In the lab, Cu2ZnGeSe4 (phase not stated) shows a band gap of 1.63 eV (direct). r²SCAN+SOC gives stannite Cu2ZnGeSe4 (I-42m) a calculated widest gap near the Fermi level of 0.206 eV and a calculated gap between filled and empty levels of 0.051 eV.